Formula, Space group, System, Method, Remark, γ_surf [J/m²]
AuBaGa2 (11-20) surface, #166, film 8.8 angstroms in thickness, DFT-HSE06, doubtful: it includes the strain energy of another functional's geometry, 0.61
Mg3Pd2Pt (101) surface, #123, film 11.5 angstroms in thickness, MS-B86bl, doubtful: it includes the strain energy of another functional's geometry, 1.55